| Formula | Symmetry | Case | Method | Remark | Substitution energy [eV] |
|---|---|---|---|---|---|
| monoclinic SrYBS4 | P21/m, No. 11 | Be replacing B (Be_B), site fraction 1/4 | r2SCAN+rVV10 | - | -0.23 |
| NiAs-type AlAs | P63/mmc | Ge substituting for Al, 1 in 24 | r2SCAN-L | doubtful: it includes the strain energy of another functional's geometry | 1.28 |
| cubic Sc7In | Fm-3m, No. 225 | Lu replacing Sc (Lu_Sc) (next to 2 In and 10 Sc), site fraction 1/28 | HSE06 hybrid DFT | - | 0.07 |
| triclinic Ga7N2P2As3 | P1, No. 1 | S replacing N (S_N) (site 2 of 2), site fraction 1/4 | HSE06 hybrid DFT | doubtful: it includes the strain energy of another functional's geometry | -0.90 |
| monoclinic ordered MgZr0.5Ti0.5N2 | P2/m, No. 10 | Si replacing N (Si_N) (next to 3 Mg, 1 Ti and 2 Zr), site fraction 1/16 | HSE06 hybrid DFT | - | 7.37 |
| hexagonal NbAu2 | P6/mmm, No. 191 | Cd replacing Nb (Cd_Nb), site fraction 1/9 | HSE06 hybrid DFT | doubtful | 0.88 |
| trigonal ordered SnS1.5Se0.5 | P3m1, No. 156 | Sb replacing Sn (Sb_Sn) (next to 6 S), site fraction 1/8 | DFT-LDA | doubtful: it includes the strain energy of another functional's geometry | 0.94 |
| hexagonal MgLa3AlS7 | P63, No. 173 | P replacing S (P_S) (site 3 of 3), site fraction 1/14 | HSE06 hybrid DFT | doubtful: it includes the strain energy of another functional's geometry | 3.05 |